Simulation summary

DFT-HSE06 run on cubic perovskite SrFeO3 (Pm-3m), neutral Fe vacancy, 35-atom cell finished: near-Fermi-level density of states (DOS, window half-width ≈ 0.4 eV) = 0.113 states/eV per atom, spin polarization around the Fermi energy = 17.40 %, net spin magnetic moment per cell = 20 Bohr magnetons, largest local spin magnetic moment μ_spin = 3.049 Bohr magnetons
DFT-PBEsol run on L21 FeCo2Ge, lead incorporated on the iron sublattice, site fraction 1/8 finished: near-Fermi-level density of states (DOS, window half-width ≈ 0.4 eV) = 1.031 states/eV per atom, spin polarization around the Fermi energy = -60.63 %, net spin magnetic moment per cell = 40.21 Bohr magnetons, largest local spin magnetic moment μ_spin = 2.866 Bohr magnetons